Ca3V10O25 (P1, triclinic) by r2SCAN+U -> ⟨q_Bader⟩(Ca) 1.67 e, ⟨q_Bader⟩(V) 2.25 e, ⟨q_Bader⟩(O) -1.10 e
RhIr5Al6 (Cmmm, orthorhombic) by r²SCAN -> PDOS(EF) of rhodium 4d orbitals per eV per atom of Rh 0.49, PDOS(EF) of iridium 5d orbitals per eV per atom of Ir 0.30, PDOS(EF) of aluminum 3p orbitals per eV per atom of Al 0.082
YFe2Al9 (I41/amd, tetragonal) by r²SCAN -> ⟨q_Bader⟩(Y) 1.61 e, ⟨q_Bader⟩(Fe) -3.94 e, ⟨q_Bader⟩(Al) 0.70 e
Pd6Pt2Al (P42/mnm, tetragonal) by r²SCAN -> Pd 4d orbital occupancy per atom 9.3, normalized first moment of the occupied Pd 4d projected density of states about EF -2.76 eV, Pt 5d orbital occupancy per atom 9.0, normalized first moment of the occupied Pt 5d projected density of states about EF -3.10 eV, Al 3p orbital occupancy per atom 2.0, normalized first moment of the occupied Al 3p projected density of states about EF -4.31 eV
La3Pt8Sn (R3m, rhombohedral) by r²SCAN -> C_abs/V of a small sphere in water (400–700 nm) 12 μm²/μm³, C_abs/V of a small sphere in water (700–1350 nm) 5.3 μm²/μm³
PaHBr2 (R3m, rhombohedral) by r2SCAN+rVV10 -> ⟨q_Bader⟩(Pa) 1.92 e, ⟨q_Bader⟩(H) -0.62 e, ⟨q_Bader⟩(Br) -0.65 e
K2SnTe3 (Cmce) by r2SCAN+rVV10 -> rigidity modulus 10.9 GPa, Young's modulus of elasticity 27.3 GPa, negative ratio of transverse to axial strain 0.26, volumetric mass density 4.49 g/cm^3, hydrostatic bulk modulus 18.6 GPa, universal elastic anisotropy (AU) 0.68
Pu2Cl3F2 (C2/m, monoclinic) by r2SCAN+U -> depth of the opposite-spin VBM below the overall VBM 4.10 eV, absolute difference between majority- and minority-spin CBM energies 1.69 eV
BaSr3Ir2 (C2/m) by r2SCAN+rVV10 -> 46 component of the elastic stiffness tensor in Voigt notation -5.0 GPa
Zr5Ge2As (I4/mcm, tetragonal) by r²SCAN -> PDOS(EF) of zirconium 4d orbitals per eV per atom of Zr 0.93, PDOS(EF) of germanium 4s orbitals per eV per atom of Ge 0.014, PDOS(EF) of germanium 4p orbitals per eV per atom of Ge 0.17, PDOS(EF) of arsenic 4s orbitals per eV per atom of As 0.019, PDOS(EF) of arsenic 4p orbitals per eV per atom of As 0.059
PdAg8 (I4/mmm) by r²SCAN -> Pd 4d orbital occupancy per atom 9.6, normalized first moment of the occupied Pd 4d projected density of states about EF -2.16 eV, Ag 4d orbital occupancy per atom 9.9, normalized first moment of the occupied Ag 4d projected density of states about EF -4.67 eV
KScMo2O8 (P-3m1, trigonal) by r²SCAN -> O 2p orbital occupancy per atom 4.8, mean energy of the filled oxygen 2p states measured from the valence band edge -1.70 eV
Ag2AsTeS4 (P1) by r2SCAN+rVV10 -> interband ε2 at 3 eV 4.9, interband ε2 at 5 eV 5.8
Sr2Ca2P2O (I4/mmm, tetragonal) by r²SCAN -> ab-plane hole mass 0.44 m_0, mh* (∥ c) 4.5 m_0
A-site-ordered perovskite YCu3Co4O12 by r²SCAN -> r2SCAN gap without SOC 0.48 eV
SrGe2P2 (R-3m, rhombohedral) by r2SCAN+rVV10 -> B/G 1.22, longitudinal acoustic velocity 5.19 km/s, transverse elastic wave velocity vt 3.25 km/s, mean sound velocity vm 3.58 km/s, ΘD 381 K, minimum lattice contribution to the thermal conductivity 0.83 W/m-K